Calculated properties

rev-vdW-DF2//r2SCAN+rVV10 gives the reaction AlI2* + F* + HI(g) → AlI3* + HF(g) at a top Al atom (originally bonded to 2 O and 2 F) on a-Al2O3 surface, F surface density 7.2 nm⁻² (cell area 1.11 nm²) (remark: not checked against measurements; a state may be metastable; one patch of a glass that a learned potential made; the surface is metastable, as it has a lower form) a reaction energy of the ligand's uptake of 1.28 eV.